Calculated properties

| formula | system | functional | remark | impurity segregation energy from the most stable site in the copper bulk (negative if the impurity is bound) [eV] |
|---|---|---|---|---|
| interstitial F solute at the asymmetric 52.2° Σ75 (3 -4 0)/(2 -11 10) boundary in fcc Cu | MLIP stability rank 33/62 (rank 1 most stable), solute coverage 1.04 atoms/nm² | RPBE | not checked against measurements; the solute changed the boundary's structure | -0.52 |